Relaxed structures from a DFT study of these cases:
- interstitial B in MoP (P-6m2)
- a neutral Mo vacancy in MoP (P-6m2)
- B trapped at a vacancy of Mo in MoP (P-6m2)
- a neutral P vacancy in MoP (P-6m2)
- B trapped at a vacancy of P in MoP (P-6m2)
- B migration by the interstitial mechanism in MoP (P-6m2)

They can include metastable forms, forms that only their symmetry keeps from distorting, and reference structures, such as a clean host or a free molecule. Many lattices were held, and may come from another functional. Learned potentials proposed many of the starting structures, and made any amorphous part.

A supercell (1 B, 64 Mo and 64 P atoms), relaxed in r2SCAN:
129
Lattice="0 0 12.725 12.9422 0 0 -6.4711 11.2082 0" pbc="T T T"
Mo 3.258 0.011 0.01
Mo 6.472 0.002 0.003
Mo 9.685 0.012 0.011
Mo 1.619 2.797 0.001
Mo 4.856 2.8 0.003
Mo 8.087 2.8 0.003
Mo 11.326 2.796 0.001
Mo 3.24 5.604 0.001
Mo 6.472 5.578 0.01
Mo 9.704 5.605 0.001
Mo -1.621 8.407 0.001
Mo 1.623 8.406 0.001
P -0.001 1.875 1.598
P 3.235 1.875 1.601
P 6.469 1.868 1.601
P 9.704 1.876 1.6
P -1.618 4.671 1.585
P 1.615 4.671 1.586
P 4.846 4.666 1.601
P 8.094 4.665 1.6
P -3.231 7.469 1.597
P -0.002 7.471 1.585
P 3.228 7.468 1.598
P 6.469 7.464 1.608
P -4.848 10.279 1.608
P -1.612 10.271 1.6
P 1.609 10.271 1.6
P 4.844 10.279 1.608
Mo 0 0.001 3.177
Mo 3.238 -0.001 3.182
Mo 9.706 0 3.182
Mo -1.615 2.805 3.181
Mo 1.617 2.806 3.181
Mo 4.852 2.802 3.185
Mo 8.091 2.802 3.184
Mo -3.23 5.602 3.181
Mo 0.001 5.603 3.179
Mo 3.231 5.602 3.181
Mo 6.472 5.601 3.182
Mo -4.851 8.404 3.177
Mo -1.614 8.401 3.181
Mo 1.615 8.401 3.181
Mo 4.851 8.404 3.177
Mo 0.001 11.205 3.184
P -0.002 1.871 4.771
P 3.231 1.87 4.771
P 6.469 1.868 4.771
P 9.707 1.87 4.771
P -1.616 4.672 4.771
P 1.612 4.672 4.771
P 4.849 4.672 4.771
P 8.091 4.672 4.771
P -3.234 7.471 4.771
P -0.002 7.468 4.771
P 3.231 7.471 4.771
P 6.469 7.471 4.771
P -4.854 10.275 4.771
P -1.619 10.271 4.771
P 1.615 10.271 4.771
P 4.85 10.275 4.772
Mo 0 0.001 6.366
Mo 3.238 -0.001 6.361
Mo 9.705 0 6.361
Mo -1.615 2.806 6.362
Mo 1.617 2.806 6.361
Mo 4.852 2.802 6.358
Mo 8.091 2.802 6.358
Mo -3.23 5.602 6.362
Mo 0.001 5.603 6.364
Mo 3.231 5.602 6.361
Mo 6.472 5.601 6.361
Mo -4.851 8.404 6.366
Mo -1.614 8.401 6.362
Mo 1.615 8.401 6.362
Mo 4.851 8.404 6.366
Mo 0.001 11.205 6.358
P -0.001 1.875 7.945
P 3.235 1.875 7.942
P 6.469 1.868 7.941
P 9.704 1.876 7.943
P 4.846 4.666 7.942
P 8.094 4.665 7.943
P -3.231 7.469 7.946
P 3.228 7.468 7.945
P 6.469 7.464 7.935
P -4.848 10.279 7.935
P -1.612 10.271 7.943
P 1.609 10.271 7.943
P 4.844 10.279 7.935
P -1.618 4.671 7.957
P 1.615 4.671 7.957
P -0.001 7.471 7.958
Mo 3.258 0.011 9.533
Mo 6.471 0.001 9.539
Mo 9.685 0.012 9.532
Mo 1.619 2.797 9.542
Mo 4.856 2.8 9.539
Mo 8.087 2.8 9.539
Mo 11.326 2.796 9.542
Mo 0.001 5.603 9.545
Mo 3.24 5.604 9.542
Mo 6.472 5.578 9.533
Mo 9.704 5.605 9.542
Mo -1.621 8.407 9.542
Mo 1.623 8.407 9.542
Mo 4.86 8.409 9.565
Mo 8.083 8.409 9.565
Mo 6.471 11.2 9.565
P 0 1.875 11.134
P 3.243 1.88 11.134
P 6.469 1.868 11.134
P 9.697 1.88 11.134
P -1.62 4.67 11.134
P 1.617 4.669 11.134
P 4.846 4.657 11.134
P 8.094 4.657 11.134
P 6.468 7.345 11.134
P -3.232 7.469 11.134
P -0.002 7.473 11.134
P 3.228 7.468 11.134
B 6.473 9.339 11.133
P -4.745 10.339 11.134
P -1.605 10.275 11.134
P 1.602 10.275 11.134
P 4.742 10.338 11.134
Mo 0.001 5.603 12.723
Mo 4.86 8.409 12.704
Mo 8.083 8.409 12.703
Mo 6.471 11.2 12.703

A supercell (1 B, 63 Mo and 64 P atoms), relaxed in r2SCAN:
128
Lattice="0 0 12.725 12.9422 0 0 -6.4711 11.2082 0" pbc="T T T"
Mo 6.47 -0.001 0
Mo 9.721 0.005 0.031
Mo 11.327 2.786 0.031
Mo -3.237 5.604 0
Mo -1.614 8.403 0.001
B 11.379 0.902 1.514
P 0.103 1.889 1.562
P 3.235 1.857 1.579
P 6.457 1.87 1.588
P 9.622 1.916 1.597
P -1.616 4.677 1.589
P 1.619 4.682 1.592
P 4.855 4.668 1.587
P 8.08 4.68 1.588
P -3.227 7.476 1.597
P 0.004 7.469 1.596
P 3.225 7.463 1.592
P 6.48 7.477 1.579
P 4.885 10.173 1.563
P -4.887 10.292 1.583
P -1.618 10.264 1.597
P 1.611 10.267 1.589
Mo 12.939 0.001 3.134
Mo 6.476 0 3.182
Mo -1.616 2.806 3.164
Mo 1.63 2.814 3.188
Mo 4.846 2.799 3.182
Mo 8.077 2.808 3.19
Mo 0 5.593 3.185
Mo 3.238 5.601 3.182
Mo 6.469 5.61 3.182
Mo 9.708 5.598 3.182
Mo -4.852 8.413 3.178
Mo -1.614 8.403 3.183
Mo 1.626 8.41 3.185
Mo 4.848 8.388 3.188
Mo -3.241 11.202 3.178
Mo 3.232 11.203 3.164
P 0.004 1.889 4.786
P 3.238 1.867 4.776
P 6.462 1.868 4.778
P 9.698 1.872 4.783
P -1.622 4.675 4.781
P 1.622 4.674 4.78
P 4.854 4.669 4.776
P 8.083 4.677 4.778
P -3.237 7.47 4.767
P 0.002 7.47 4.773
P 3.233 7.465 4.78
P 6.472 7.468 4.776
P -4.841 10.266 4.775
P -1.618 10.275 4.767
P 1.61 10.274 4.781
P 4.836 10.259 4.786
Mo 3.242 -0.001 6.36
Mo 9.703 0.001 6.362
Mo 12.94 0 6.357
Mo 1.623 2.803 6.363
Mo 4.853 2.801 6.365
Mo 8.085 2.804 6.364
Mo 11.32 2.803 6.361
Mo -3.236 5.605 6.363
Mo 0.001 5.604 6.363
Mo 3.24 5.601 6.365
Mo 6.471 5.603 6.365
Mo -1.618 8.405 6.359
Mo 1.617 8.404 6.363
Mo 4.854 8.399 6.363
Mo 8.091 8.399 6.36
Mo -0.002 11.207 6.363
P -0.002 7.472 7.944
P -4.841 10.266 7.947
P 0 1.882 7.952
P 3.233 1.865 7.954
P 6.468 1.868 7.955
P 9.705 1.868 7.956
P -1.623 4.671 7.954
P 1.618 4.67 7.954
P 4.854 4.669 7.958
P 8.086 4.671 7.955
P -3.235 7.472 7.951
P 3.234 7.47 7.954
P 6.472 7.475 7.955
P -1.618 10.272 7.951
P 1.614 10.276 7.954
P 4.84 10.265 7.952
Mo 1.613 2.804 9.544
Mo 4.848 2.795 9.542
Mo 8.094 2.798 9.544
Mo -3.235 5.607 9.544
Mo -0.001 5.606 9.539
Mo 3.233 5.604 9.541
Mo 6.474 5.61 9.542
Mo -4.842 8.411 9.544
Mo -1.615 8.403 9.54
Mo 1.615 8.405 9.539
Mo 4.848 8.408 9.544
Mo -3.235 11.194 9.544
Mo -0.003 11.204 9.544
Mo -1.605 2.804 9.552
Mo -6.466 11.204 9.57
Mo 3.24 11.195 9.552
P 0.018 1.826 11.132
P 3.228 1.853 11.134
P 6.465 1.867 11.128
P 9.714 1.863 11.118
P -1.615 4.677 11.124
P 1.61 4.682 11.121
P 4.854 4.669 11.127
P 8.086 4.674 11.128
P -3.225 7.477 11.13
P -0.001 7.472 11.134
P 3.221 7.471 11.121
P 6.479 7.485 11.134
P -4.888 10.293 11.134
P -1.618 10.261 11.131
P 1.613 10.266 11.124
P 4.898 10.278 11.132
Mo 1.648 2.819 12.712
Mo 4.847 2.796 12.721
Mo 8.079 2.807 12.718
Mo -0.002 5.599 12.723
Mo 3.234 5.604 12.722
Mo 6.473 5.611 12.721
Mo -4.844 8.394 12.722
Mo 1.621 8.409 12.723
Mo 4.852 8.369 12.712
Mo -3.222 11.205 12.722

A supercell (1 B, 64 Mo and 63 P atoms), relaxed in r2SCAN:
128
Lattice="0 0 12.725 12.9422 0 0 -6.4711 11.2082 0" pbc="T T T"
Mo 3.233 0 0.002
Mo 9.711 0.001 0.003
Mo 0.001 0.063 0.026
Mo -1.561 2.769 0.026
Mo 1.563 2.769 0.026
Mo 4.852 2.798 0.004
Mo 8.093 2.8 0.003
Mo -3.232 5.601 0.003
Mo 0 5.598 0.003
Mo 3.232 5.601 0.004
Mo 6.473 5.602 0.002
Mo -4.851 8.408 0.003
Mo -1.617 8.406 0
Mo 1.617 8.406 0
Mo 4.854 8.409 0.004
Mo 0 11.206 -0.001
B -0.001 1.868 1.59
P 3.203 1.868 1.591
P 6.471 1.864 1.591
P 9.738 1.869 1.591
P -1.604 4.64 1.591
P 1.601 4.641 1.591
P 4.849 4.668 1.59
P 8.092 4.667 1.591
P -3.233 7.473 1.591
P -0.002 7.469 1.591
P 3.232 7.473 1.59
P 6.47 7.476 1.591
P -4.871 10.301 1.591
P -1.621 10.275 1.591
P 1.619 10.275 1.591
P 4.869 10.303 1.591
Mo 3.233 0 3.179
Mo 9.711 0.001 3.179
Mo 0.001 0.063 3.156
Mo -1.561 2.768 3.155
Mo 1.563 2.768 3.156
Mo 4.852 2.798 3.178
Mo 8.093 2.799 3.178
Mo -3.232 5.601 3.178
Mo 0 5.598 3.179
Mo 3.232 5.601 3.178
Mo 6.473 5.602 3.179
Mo -4.851 8.409 3.178
Mo -1.616 8.406 3.182
Mo 1.617 8.406 3.181
Mo 4.854 8.409 3.178
Mo 0 11.206 3.182
P -0.001 1.868 4.766
P 3.219 1.875 4.756
P 6.47 1.868 4.771
P 9.722 1.875 4.755
P -1.617 4.652 4.755
P 1.615 4.652 4.755
P 4.851 4.669 4.763
P 8.09 4.668 4.765
P -3.237 7.471 4.771
P -0.001 7.469 4.773
P 3.235 7.471 4.77
P 6.47 7.474 4.764
P -4.869 10.284 4.756
P -1.621 10.275 4.775
P 1.619 10.275 4.773
P 4.867 10.284 4.755
Mo 0.001 0.001 6.362
Mo 3.231 0.002 6.359
Mo 6.472 0 6.363
Mo 9.713 0.001 6.359
Mo -1.614 2.799 6.362
Mo 1.616 2.799 6.362
Mo 4.849 2.802 6.36
Mo 8.094 2.801 6.36
Mo -3.233 5.598 6.36
Mo 0.001 5.597 6.359
Mo 3.235 5.598 6.359
Mo 6.471 5.603 6.36
Mo -1.618 8.403 6.363
Mo 1.62 8.404 6.363
Mo 4.857 8.408 6.359
Mo 8.086 8.408 6.359
P -0.001 1.868 7.953
P 3.235 1.867 7.953
P 6.47 1.873 7.953
P 9.706 1.867 7.953
P -1.618 4.67 7.953
P 1.617 4.67 7.953
P 4.852 4.67 7.953
P 8.088 4.67 7.953
P -3.241 7.47 7.953
P -0.001 7.467 7.953
P 3.238 7.47 7.953
P 6.47 7.472 7.953
P -4.854 10.274 7.953
P -1.622 10.276 7.953
P 1.621 10.276 7.953
P 4.852 10.274 7.953
Mo 0.001 0.001 9.544
Mo 3.231 0.002 9.547
Mo 6.473 0 9.543
Mo 9.712 0.001 9.547
Mo -1.615 2.799 9.544
Mo 1.616 2.799 9.544
Mo 4.849 2.802 9.547
Mo 8.094 2.801 9.547
Mo -3.233 5.598 9.547
Mo 0.001 5.597 9.547
Mo 3.235 5.598 9.547
Mo 6.472 5.603 9.546
Mo -1.618 8.403 9.543
Mo 1.62 8.404 9.543
Mo 4.857 8.408 9.547
Mo 8.086 8.408 9.547
P -0.001 1.867 11.14
P 6.47 1.868 11.135
P 4.851 4.669 11.143
P 8.09 4.668 11.142
P -3.237 7.471 11.135
P -0.001 7.469 11.133
P 3.235 7.471 11.137
P 6.47 7.474 11.143
P -1.621 10.275 11.131
P 1.619 10.275 11.133
P 3.219 1.875 11.151
P 9.722 1.875 11.151
P -1.617 4.652 11.151
P 1.615 4.652 11.151
P -4.868 10.284 11.15
P 4.867 10.284 11.151
